Rb2Ge3Br8 (C2/m) by r²SCAN+rVV10 shifted to the HSE06 gap -> direct absorption onset at α = 1 μm⁻¹ 3.80 eV, computed absorption onset relative to the band gap 0.38 eV, direct absorption onset at α = 10 μm⁻¹ 3.94 eV, linear absorption coefficient (direct transitions, 589 nm) 0.00 per μm, ideal PCE at 0.5 μm absorber thickness (direct transitions only) 0.5 %
CePdSn (P-62m) by r2SCAN -> maximum spin moment within an atomic sphere 1.00 Bohr magnetons